Crystal, Symmetry, System, Method, Remark, Lattice thermal conductivity κ_L at room temperature for a boundary mean free path of 20 nm [W m⁻¹ K⁻¹], Lattice thermal conductivity κ_L at room temperature for a boundary mean free path of 100 nm [W m⁻¹ K⁻¹], Lattice thermal conductivity κ_L at room temperature for a boundary mean free path of 1000 nm [W m⁻¹ K⁻¹]
3C-silicon carbide, F-43m, "gallium incorporated on the carbon sublattice, q = -1, defect density 1×10²⁰ cm⁻³, without phonon-carrier scattering", PBEsol (partly with r2SCAN force constants) + T-matrix and Boltzmann transport, the same calculation in r2SCAN missed its lab check on dopants that give free carriers; the defect's scattering is probably a little low; may not be converged in the phonon mesh, 27.4, 56.3, 90.5